{"formula": "interfacial S replacing Al in the CSL-matched NiAl(110)/AlN(000-1) interface with N-terminated wurtzite AlN", "case": "Al-site substitutional solute 2.1 Å off the interface plane, 1 solute per 0.93 nm², 8:11 surface-cell ratio, 12.4° in-plane rotation, AlN under 3.7% and -2.7% strain", "xc": "r2SCAN", "remark": "not checked against measurements; an idealized interface, with no sites tried inside the AlN; the solute relaxes over 1 Å off that site", "segregation energy E_seg (zero: solute substituting in bulk NiAl, negative: bound) [eV]": -1.54}